crystal  symmetry  method  r2SCAN high-frequency relative permittivity
Bi1 Nb1 O4  #15  r²SCAN  6.15
AgAlS2  P-4m2  r²SCAN  5.26
Li3 O2 P1 S2  #14  r²SCAN  3.48
Ca1 N2 Sn1  #166  r²SCAN  6.68
Al1 Se2 Tl1  #140  r²SCAN  7.62
Cs1 F3 In1  #225  r²SCAN  2.83
Au2 Cu1 K1 S2  #11  r²SCAN  5.80
Ba1 Pb3 S4  #139  r²SCAN  10.67
elpasolite Cs2LiYBr6  -  r²SCAN  3.17
Cl3 Na1 Sn1  #62  r²SCAN  3.60
CaZnPF  P4/nmm  r²SCAN  6.57
Bi1 Cs1 O2  #15  r²SCAN  3.76
B1 Na2 P2 Rb1  #139  r²SCAN  4.26
TlReO4  I41/a  r²SCAN  3.77
HgSO4  Pmn21  r²SCAN  3.58
F3 Mg1 Na1  #161  r²SCAN  1.89